Calculated properties

Crystal	Symmetry	Case	Theory	Remark	Result
amorphous In-Ga-Zn oxide (In:Ga:Zn = 1:4:1)	-	Ga atom (bonded to 5 O at 1.88 to 2.12 Å), defect-free, quenched sample 4	DFT (r2SCAN)	such values missed their lab check; a learned potential made the glass; the sign means little, as η is near 1	⁷¹Ga NMR quadrupolar coupling parameter C_Q 10.0 MHz; asymmetry parameter of the nuclear quadrupole interaction 1
zinc-blende GaAs	No. 216	Mn substitutional on Ga, charge 0, spin 2, about C3v symmetry, nucleus: As with 3 Ga at 2.43 to 2.44 Å and 1 Mn at 2.50 Å, 2.5 Å from the atom with the most spin, mean of 3 alike	hybrid DFT (HSE06)	-	CQ(⁷⁵As) -89.8 MHz; nuclear quadrupole coupling asymmetry η 0.19; net unpaired spin inside the atomic Voronoi polyhedron -0.028 electrons; atomic p spin population ρp (PAW sphere) -0.039 electrons; atomic d spin population ρd (PAW sphere) 0.004 electrons
low-density a-InGaZnO4 model with ρ = 5.24 g·cm⁻³	-	O atom (bonded to 1 In and 2 Ga; 3.28 Å from the defect) at an O vacancy with one H 2.3 Å away (charge +1; as H on metal; the missing O was bonded to 1 In, 1 Ga and 1 Zn; the metals nearest to the vacant site are In at 2.1 Å, Zn at 2.4 Å, Ga at 3.3 Å, In at 3.5 Å and Zn at 3.7 Å)	LAK on r²SCAN geometries	such values missed their lab check; a learned potential made the glass; includes a lasting rearrangement of the glass	electric quadrupole coupling constant C_Q of the O-17 nucleus 5.51 MHz
solute W atom at the [001] symmetric tilt CSL boundary Σ17(410) in fcc Cu	-	one solute atom per 0.79 nm²	DFT (r2SCAN)	not checked against measurements	surface segregation energy from a substitutional site in bulk Cu, solute at its most stable site on either fracture surface (negative if bound) -0.41 eV
aqueous V-O scission with HCl as the etching species (VO(OH)2-OVO(OH)2 cluster for V2O5)	-	3 further explicit waters, etchant at 1 mol/L, its parts already together, a path on which the metal first binds the new group	ωB97M-V/SMD//B3LYP-D4	this method missed its lab check; includes the metal's uptake of water; the metal may hold too few waters; forms with a further bridge, which can be much lower, were left out	G(TS1) − G(separated reactants) for V–Cl formation at 25 °C 47.7 kJ/mol; G(first intermediate) − G(separated reactants) at 25 °C (intermediate with the bond intact and a new non-water group on the metal) 6.4 kJ/mol; relative Gibbs energy of TS2 (hydrogen transfer, 25 °C, separated reactants as zero) 32.0 kJ/mol; G_rel of intermediate 2 after coordination of a new non-water ligand to the metal and before bond cleavage (25 °C, reference: separated reactants) 22.2 kJ/mol; ΔG(TS3, V–O cleavage) vs. separated reactants at 25 °C 44.3 kJ/mol
gas-phase dissociative ionization e⁻ + MoO2(NH2)(iPr-amd) → MoO2(iPr-amd) + NH2⁺ + 2 e⁻	-	iPr-amd: N,N'-diisopropylacetamidinato	r²SCAN-D4//ωB97X-D3(BJ)	not checked against measurements	0 K thermochemical threshold energy 13.88 eV
the aqueous reaction HF + Si(OH)3(Si(GeH3)3) → SiF(OH)3 + SiH(GeH3)3	-	undissociated molecules at 1 mol/L in pure water, no explicit solvent	ωB97M-V/C-PCM//B3LYP-D4	checked against only a few measurements	ΔG_rxn at 25 °C -151.0 kJ/mol
monoclinic ZrO2	No. 14	Cl substitutional on O neighboring a Ta substitutional on Zr, charge 0, spin 1, on the O site with 3 Zr at a mean 2.09 Å, about C1 symmetry, nucleus: O with 2 Zr at 2.05 to 2.08 Å and 1 Ta at 2.14 Å, 2.14 Å from the atom with the most spin	r²SCAN on HSE06 geometries	in a test radical the isotropic part was over 25% off the all-electron value	Fermi contact hyperfine coupling a_iso of ¹⁷O -0.65 MHz; ¹⁷O dipolar hyperfine coupling T (A∥ = a_iso + 2T) 1.12 MHz
NaCl	No. 225	in tension along [100], other stresses relaxed	DFT (r2SCAN)	-	true stress at 9.4% elongation 2.86 GPa; true stress at 10% elongation 2.93 GPa
wurtzite GaN	P63mc	In on Ga's site next to interstitial Ga, in its lowest form at each charge	DFT (r2SCAN)	not checked against measurements	relaxation volume at charge +3, Fermi level at the top of the valence band 23.3 Å^3; Ω_rel for q = +3 with EF at the conduction-band minimum 40.4 Å^3; biaxial strain coefficient of the formation energy ((001) plane, tensile strain positive) in charge state +3, Fermi energy at the valence-band maximum -537 meV/%; lowest slope of formation energy vs. tensile strain among defect orientations, uniaxial stress along [100], charge +3, Fermi level at the valence band maximum -196 meV/%; maximum strain derivative of the defect formation energy over orientations, uniaxial tension along [100], charge state +3, Fermi level at the VBM -174 meV/%
F-for-O substitution in amorphous Ga-Zn oxide with 2 Ga to every 1 Zn	-	at an O site originally bonded to Ga at 1.83 Å, Ga at 1.84 Å, Zn at 2.02 Å, Fermi level at the conduction band minimum, against ½F2 and ½O2	HSE06 (relaxed in HSE06)	a learned potential made the glass; not checked against measurements; one site in one model	defect formation energy, q = +1 -0.10 eV; defect formation energy, q = -1 1.00 eV
the reaction SiI2N(CH3)2* → SiIN(CH3)2* + I* on Si-terminated HfSi(210) (axes b < c < a)	-	-	harmonic transition-state theory on r²SCAN+rVV10//rev-vdW-DF2	the same calculation in rev-vdW-DF2 missed its lab check on barriers; no saddle, as the path falls straight to the products	lg(k_fwd/s⁻¹) at 200 °C 11.3; lg(k_fwd/s⁻¹) at 300 °C 11.5; lg(k_fwd/s⁻¹) at 400 °C 11.7; common logarithm of the rate constant of the back reaction in s⁻¹ per site, at 300 °C and unit coverages 8.8
hydroxylated m-HfO2(-111) with 2.3 terminal and 2.3 bridging OH groups per nm²	-	reaction O-H* + (O)2Hf(NMe2)2* → (O)3Hf(NMe2)* + HNMe2 (later ligand exchange; following O-H* + Hf(NMe2)4 → O-Hf(NMe2)3* + HNMe2 and then O-H* + O-Hf(NMe2)3* → (O)2Hf(NMe2)2* + HNMe2; the grafted Hf is bonded to four O of the surface), 1.31 nm² cell	HSE06-D3(BJ)//r²SCAN+rVV10	r2SCAN+rVV10 missed its lab check on barriers; may be largely strain; the path ends above the lowest product, and the step's own rise may be far lower	overall energy barrier including desorption (largest rise from any state to a later one) 1.99 eV
bilayer of HfSSe (S-Hf-Se from the bottom) on HfSSe (Se-Hf-S from the bottom) with its upper layer shifted 7/12 of the cell's long diagonal from AcB BaC stacking	-	sites lettered from the bottom, anions in capitals, AcB CbA is at 1/3	r²SCAN+rVV10	not checked against measurements	relative stacking energy, referenced to AcB CbA -8.88 meV per unit cell; vertical distance between the nearest atomic planes of adjacent layers 3.105 Å
third transition state in the aqueous cleavage of the Si-O bond of SiF3-OZr(OH)3 (a cluster model of a silicate of Zr) by HF with H3O⁺	-	3 further explicit waters, etchant at 1 mol/L, its parts already together, associative path; at this point: Si-O forms	B3LYP-D4/C-PCM	-	Si–O_LG distance (LG: leaving group) 1.723 Å; magnitude of the imaginary frequency ν‡ 57 1/cm; d(Si–O) of the forming bond 2.997 Å; angle between the forming bond and the leaving-group bond 73 deg
amorphous In-Ga-Zn-O (In:Ga:Zn = 10:1:1)	-	O atom (bonded to 3 In and 1 Ga; 3.32 Å from the defect) at an O vacancy holding one H (charge -1; as H on metal; the missing O was bonded to 4 In; nearest metals In at 1.7 Å, In at 1.9 Å, In at 2.6 Å, In at 2.6 Å and In at 4.0 Å)	LAK on r²SCAN geometries	such values missed their lab check; a learned potential made the glass; it may ionize in a larger cell; metals trap two of the electrons, and in HSE06 such forms are almost never as stable as charge +1	electric quadrupole coupling constant C_Q of the O-17 nucleus 1.24 MHz
bixbyite In2O3	No. 206	C substitutional on O neighboring a Ti substitutional on In, charge +2, spin 1/2, on the In site with 6 O at a mean 2.19 Å, about C1 symmetry, nucleus: In with 5 O at 2.12 to 2.16 Å, 3.46 Å from the atom with the most spin	hybrid DFT (HSE06)	the isotropic part lacks core polarization	¹¹⁵In isotropic hyperfine constant 40.1 MHz; axial hyperfine parameter b for indium-115 (with A∥ = a + 2b) 3.03 MHz
the reaction Ru(PhEt)(chd)* → Ru(cyclo[CH2CHCHCHCHCH])(PhEt)* + H* on Ru(10-15) precovered with 5.9 O per nm²	-	1.69 nm² cell, PhEt: ethylbenzene, chd: 1,3-cyclohexadiene	harmonic transition-state theory on rev-vdW-DF2	this method missed its lab check on clean surfaces' barriers; a bond is so stretched that an adsorbate may be little more than its pieces; the layer rearranges into a higher form than its reference, and a lower one may exist; the search may have missed a lower arrangement of the layer; may be too fast, as any rise to the separated fragments isn't counted	lg(k_fwd/s⁻¹) at 200 °C 12.4; lg(k_fwd/s⁻¹) at 300 °C 12.4; lg(k_fwd/s⁻¹) at 400 °C 12.5
gaseous GaCl2(SMe)	-	name: dichloro(methanethiolato)gallium	G0W0@ωB97X-D3(BJ)//ωB97X-D3(BJ)	not checked against measurements	IE of occupied level 14, numbered from the top with degenerate levels merged 27.7 eV; IE of occupied level 15, numbered from the top with degenerate levels merged 27.7 eV
Si(110), with one H on each top Si atom, then modified (added HF: 1.6 per nm²)	-	recoil ejection of F from the surface, kick along the outward normal to the F atom, which has 1 F-Si bond to the surface and is outermost, 1.25 nm² cell at 0 K	r²SCAN molecular dynamics	not checked against measurements; may be off, as the trajectory didn't conserve energy well	estimated asymptotic outward kinetic energy of F2(SiH) for an initial recoil energy of 5.33 eV 0.26 eV
tetragonal rutile SnO2	-	Ga substitutional on Sn neighboring a Zn substitutional on Sn, charge -2, spin 1/2, about Cs symmetry, nucleus: Sn with 6 O at 2.06 to 2.07 Å, 4.82 Å from the atom with the most spin, mean of 2 alike	r²SCAN on HSE06 geometries	the isotropic part lacks core polarization	isotropic component of the tin-119 hyperfine tensor 14.1 MHz; anisotropic ¹¹⁹Sn hyperfine coupling constant b (A∥ = a + 2b) -0.68 MHz
N dangling bond with two Si neighbours close to the nitrided-SiO2/Si0.75Ge0.25(110) interface, Si0.75Ge0.25 being strained to Si	-	0.3 Å into the amorphous SiO2 from interface 2, total charge 0, reaction: N-H → bare N + H on a nearby anion	RPBE	one path at one site in one model; not checked against measurements	ETS − EIS 2.16 eV; reverse barrier 0.04 eV; ΔE = E_final − E_initial 2.11 eV
clean mixed-dimer InP(001)-2×4	-	reaction As(CH3)3(g) → As(CH3)2* + CH3* (dissociative adsorption; As(CH3)2 goes to the P atom and CH3 to the In atom) at the two atoms of one dimer (bare In and bare P), 2.77 nm² cell	rev-vdW-DF2//r²SCAN+rVV10	r2SCAN+rVV10 missed its lab check on barriers	energy barrier relative to the adsorbed reactants 1.82 eV; barrier height measured from the separated reactants 1.06 eV; reverse barrier 1.81 eV
HfO2/SiO2 on Si(001)	-	Hf atom (bonded to 7 O at 1.95 to 2.48 Å; 2.5 Å from the defect's centre; 4.7 Å into the amorphous HfO2 from the SiO2/HfO2 interface nearest the channel's upper face) at an O vacancy (charge +2; 4.5 Å into the amorphous HfO2 from the SiO2/HfO2 interface nearest the channel's upper face) in a stack	PBEsol ΔSCF on HSE06 geometries	atoms' shifts narrowly missed their lab check; one small model of the interface; includes a wider rearrangement of the stack; without the defect, a final state kept from drawing electrons into an empty level; a final state kept from drawing electrons into an empty level; the frozen core made Hf's shifts 21% too large in test molecules	Hf 4f core-level shift relative to the same atom in the defect-free structure -0.34 eV; initial-state Hf 4f binding energy shift relative to the same atom in the defect-free structure -0.26 eV; final-state term of ΔEB(Hf 4f) relative to the same atom in the defect-free model -0.08 eV
ordered AlSb0.5As0.5	No. 115	Ta in an interstitial position, an ordered alloy	DD-RSH-CAM	-	dNN(Ta–Al) at q = +2 2.78 Å; dNN(Ta–Al) at q = +1 2.70 Å; dNN(Ta–Al) at q = 0 2.69 Å
a free-standing (001) film of 6 cation layers cut from polar orthorhombic (Pca21) ZrO2	-	polar axis c, 1×2 cell, with 2 × (OH⁻ added on the positive face and H⁺ added on the negative face), doped with 1 Y for Zr and 1 interstitial H per 53 Å² cell, dopants in the outermost cation layer at the polarization's negative face	r²SCAN on r²SCAN+rVV10 geometries	the same calculation in r2SCAN+rVV10 missed its lab check	dopant segregation energy E_seg referenced to the film's middle layers (negative when segregation is favoured) -1.310 eV per Y
a-SiO2 with an areal fluorine density of 4.1×10¹⁴ cm⁻²	-	etch step (*O)SiF3 + CF3(g) → *O• + SiF3(CF3)(g) (CF3• breaking the last Si-O back bond, from the Si side; once the site has reacted with 2 HF), at a site where one Si atom starts bonded to F at 1.56, F at 1.57, F at 1.57, O at 1.60 Å, 1.45 nm² cell	transition-state theory on RPBE//r²SCAN+rVV10	r2SCAN+rVV10 missed its lab check on barriers; a lower path may exist; one patch of a glass that a learned potential made; one site of one small amorphous model; semilocal DFT tends to lower or remove radicals' barriers; the surface is metastable, as it has a lower form	log10 r (r in s⁻¹ per free site) from the gas phase at 1 Torr, 25 °C -53.3; log10 r (r in s⁻¹ per free site) from the gas phase at 1 Torr, 250 °C -30.3; log10 r (r in s⁻¹ per free site) from the gas phase at 1 Torr, 600 °C -17.9
SiH3N(CH3)2* → SiH2N(CH3)2* + H* over Si-terminated CoSi2(111) in the presence of 1.3 iPr-amd per nm²	-	1.49 nm² cell, iPr-amd: N,N'-diisopropylacetamidinate	r²SCAN+rVV10//rev-vdW-DF2	the same calculation in rev-vdW-DF2 missed its lab check on clean surfaces' barriers; it may split as it lands	intrinsic activation energy of the surface step, from the adsorbed reactant 0.44 eV
amorphous In-Ga oxide (In:Ga = 1:1)	-	O atom (bonded to 3 In and 1 Ga; 2.86 Å from the defect) at an O vacancy holding two H (charge 0; as two H on metals; the missing O was bonded to 2 In and 1 Ga; nearest metals Ga at 1.7 Å, In at 2.2 Å, In at 2.2 Å, In at 3.6 Å and Ga at 3.7 Å)	HSE06 on r²SCAN geometries	such values missed their lab check; a learned potential made the glass	electric quadrupole coupling constant C_Q of the O-17 nucleus 1.67 MHz
reaction Al(C2H5)3* → Al(C2H5)2* + C2H5* on Al/Ni-terminated NiAl(110) precovered with 2.4 acac per nm²	-	1.64 nm² cell, acac: acetylacetonate	harmonic transition-state theory on r²SCAN+rVV10//rev-vdW-DF2	the same calculation in rev-vdW-DF2 missed its lab check on clean surfaces' barriers; may be too fast, as any rise to the separated fragments isn't counted	lg(k_fwd/s⁻¹) at 200 °C -0.8; lg(k_fwd/s⁻¹) at 300 °C 1.4; lg(k_fwd/s⁻¹) at 400 °C 2.9; log10 of the reactive sticking coefficient at 300 °C, neglecting site blocking by the layer -8.4
zinc on the hafnium site near the interface of a-HfO2 on a-In3GaZn2O8	-	1.7 Å into the amorphous HfO2 from interface 2, at a site bonded to 6 O	hybrid DFT (HSE06)	one site in one model; a metastable level; not converged with the cell's size; this method missed its lab check; includes rebonding	vertical CTL (-1 → -2) referenced to the VBM of a-In3GaZn2O8 2.99 eV; reorganization energy in the final charge state, q = -1 → -2 1.61 eV; mass-weighted structural difference between the equilibrium geometries in charge states -1 and -2 14.8 amu^½ Å
entrance-channel complex of the protolysis ZrCl4(g) + HN(CH3)2(g) → Zr(N(CH3)2)Cl3(g) + HCl(g)	-	singlet	ωB97X-D3(BJ)	-	distance between the H and Cl atoms that become bonded in the reaction 3.06 Å; bond order (Mayer) of the H–Cl bond formed on going from reactants to products 0.00